Simulation summary

Task: estimate the r²SCAN + spin-orbit coupling result for ordered AgInSe0.5S1.5 (#5).
Answer: r2SCAN-calculated gap including spin-orbit effects 0.73 eV

Q: What does r²SCAN+rVV10 shifted to the HSE06 gap give for C10H12O14Y2 (#2)?
A: The RI at 589 nm (vibration direction 22° from a) is 1.60, the principal refractive index at 589 nm (17° from b) is 1.64 and the refractive index at 589 nm at 27° to the c axis is 1.72.

Q: What does r2SCAN give for Cu12 Ga2 Zn5 (#12)?
A: The Bader partial charge averaged over Cu sites is -0.13 e, the Bader partial charge averaged over Zn sites is 0.21 e and the Bader partial charge averaged over Ga sites is 0.24 e.

Q: What does r²SCAN+rVV10 give for Pd2 Rh1 Te6 (#12)?
A: The unscreened Drude plasma energy is 3.12 eV, the unscreened plasma energy (minimum over polarisation directions) is 2.81 eV, the lowest bulk plasmon energy is 18.10 eV, the plasmonic quality factor −ε1/ε2 at 633 nm is 0.17, the solar absorptance of an opaque sample is 39 % and the T_lum (film thickness 10 nm) is 21 %.